Computed values

We ran transition-state theory on rev-vdW-DF2//r²SCAN+rVV10 on the reaction Y(MeCp)3 → Y(MeCp)2* + MeCp* (Y(MeCp)3 = tris(methylcyclopentadienyl)yttrium) at a full inhibitor layer of aniline (bound by aniline → C6H6N* + ½ H2; 4.5 per nm²) on bare TiN(100) (1.78 nm² cell, gas at 10 Pa) (remark: not checked against measurements; a surface atom is drawn up, over an unknown barrier; from a constrained structure, not a true saddle; its electronic state is in doubt; with estimated vibrations) and found that its log10 of the rate constant of the reaction from the adsorbed state in s⁻¹ (250 °C) is -40.3.
We ran transition-state theory on rev-vdW-DF2//r²SCAN+rVV10 on the reaction SiH3(NSi2H6) → SiH3* + NSi2H6* at a full inhibitor layer of butanethiol (bound by BuSH → C4H9S* + ½ H2; 6.1 per nm²), less one molecule per cell, on bare Cu(111) (1.48 nm² cell, gas at 10 Pa) (remark: not checked against measurements; from a constrained structure, not a true saddle; the inhibitors move aside, over an unknown barrier; with estimated vibrations) and found that its log10 of the rate constant of the reaction from the adsorbed state in s⁻¹ (250 °C) is -12.7.
When the reaction [C2H5O]* + RuCp2 → C5H5* + [C2H5O]Ru(C5H5) (RuCp2 = bis(cyclopentadienyl)ruthenium) at a full inhibitor layer of ethanol (bound by EtOH → C2H5O* + ½ H2; 5.7 per nm²), less one molecule per cell, on bare Ru(0001) (1.57 nm² cell, gas at 10 Pa) is calculated with transition-state theory on rev-vdW-DF2//r²SCAN+rVV10 (remark: not checked against measurements; a lower path may exist; an inhibitor lifts off the surface, over an unknown barrier; from a constrained structure, not a true saddle; with estimated vibrations), the log10 of the rate constant of the reaction from the adsorbed state in s⁻¹ (250 °C) is -5.8.
We ran transition-state theory on rev-vdW-DF2//r²SCAN+rVV10 on the reaction Ru(tmm)(CO)3 → RuC6H6O2* + CO* (Ru(tmm)(CO)3 = tricarbonyl(trimethylenemethane)ruthenium) on Mo(110)-(2×1)-O (0.5 ML, threefold hollow sites) (1.12 nm² cell, gas at 10 Pa) (remark: this method missed its lab check on sticking probabilities; a lower, reacted state exists; with estimated vibrations) and found that its log10 of the rate constant of the reaction from the adsorbed state in s⁻¹ (250 °C) is 9.0.